Calculated properties

formula	case	theory	remark	result
chlorine interstitial in melt-quenched amorphous InGaZnO$_{4}$ (270 K/ps)	at a site where it rests at charge -1 as a chloride ion, with Cl bonded to Zn at 2.34 Å, In at 2.53 Å, Fermi level at the conduction band minimum, against ½Cl2	HSE06	a learned potential made the glass; not checked against measurements; one site in one model	formation energy (charge -1) -1.13 eV
CH$_{2}$ adsorbed on HfN(100) exposing both Hf and N atoms	-	r2SCAN+rVV10//rev-vdW-DF2	the same calculation in rev-vdW-DF2 missed its lab check; the program warned about an electronic state	formation energy (against CH4(g) and H2(g)) 0.86 eV
SiFN(CH$_{3}$)$_{2}$ adsorbed on NiSi(111) exposing both Ni and Si atoms	-	optB88-vdW//rev-vdW-DF2	the same calculation in rev-vdW-DF2 missed its lab check; the surface itself rearranges	formation energy (against CH4(g), NH3(g), SiH4(g), HF(g) and H2(g)) -1.20 eV
CH$_{2}$CH/Ru(10-15)	-	RPBE//rev-vdW-DF2	the same calculation in rev-vdW-DF2 missed its lab check	formation energy (against CH4(g) and H2(g)) 2.16 eV
CH$_{3}$CCH$_{3}$ adsorbed on CoSi(100) exposing both Co and Si atoms	-	rev-vdW-DF2	this method missed its lab check	formation energy (against CH4(g) and H2(g)) 1.82 eV
interstitial oxygen in amorphous indium zinc oxide (In:Zn = 2:1)	at a site where it rests at charge 0 as a peroxide ion, with O bonded to Zn at 2.02 Å, In at 2.31 Å, and O bonded to In at 2.12 Å, Zn at 2.15 Å, Zn at 2.16 Å, Fermi level at the conduction band minimum, against ½O2	HSE06	a learned potential made the glass; not checked against measurements, and a related check on crystals missed; a single hole may be bound too weakly; one site in one model; a lower form of another sort isn't counted	formation energy (charge -1) 0.90 eV
CH2CHCH adsorbed on Mo(110)	-	optB88-vdW//rev-vdW-DF2	the same calculation in rev-vdW-DF2 missed its lab check	formation energy (against CH4(g) and H2(g)) 1.54 eV
CH$_{2}$CCCHCHC/Rh(211)	-	r2SCAN+rVV10//rev-vdW-DF2	the same calculation in rev-vdW-DF2 missed its lab check; the slab's lower magnetic state isn't used	formation energy (against CH4(g) and H2(g)) 5.86 eV
nitrogen-on-oxygen substitutional defect in amorphous indium-gallium-zinc oxide (In:Ga:Zn molar ratio of 4:2:3)	at an O site originally bonded to Ga at 1.85 Å, In at 2.09 Å, In at 2.14 Å, Fermi level at the conduction band minimum, against ½N2 and ½O2	HSE06	a learned potential made the glass; not checked against measurements, and a related check on crystals missed; a single hole may be bound too weakly; one site in one model	formation energy (charge 0) 4.62 eV
F on O's site in amorphous In-Ga-Zn oxide (In:Ga:Zn = 1:2:1)	at an O site originally bonded to Ga at 1.83 Å, In at 2.06 Å, Zn at 2.19 Å, Fermi level at the conduction band minimum, against ½F2 and ½O2	HSE06	a learned potential made the glass; not checked against measurements; one site in one model; may include the glass's own relaxation; includes a lasting rearrangement of the glass	formation energy (charge -1) 0.12 eV
interstitial F in amorphous In-Ga-Zn oxide (In:Ga:Zn = 1:3:6)	mean over sites, Fermi level at the conduction band minimum, against ½F2	DD-PBE0	a learned potential made the glass; not checked against measurements	formation energy (charge -1) -3.94 eV
HCO adsorbed on Ir(111) precovered with 3.9 CH per nm²	1.03 nm² cell	RPBE//rev-vdW-DF2	the same calculation in rev-vdW-DF2 missed its lab check on clean surfaces	formation energy (against CH4(g), H2O(g) and H2(g)) 2.04 eV; change in adsorption energy from the clean surface (positive if weaker) 0.25 eV